When ordered Ag₂HgSi₀.₅Ge₀.₅STe₃ (Cm, monoclinic) is calculated with hybrid DFT (HSE06), the ΔE_mix vs. Cm Ag₂HgGeSTe₃ and Cm Ag₂HgSiSTe₃ is 0.140 meV atom⁻¹.